DFT results

According to r2SCAN, HfFeSi [P-62m] has an energy by which FM order is favored over the best competing order of -118 meV per magnetic atom.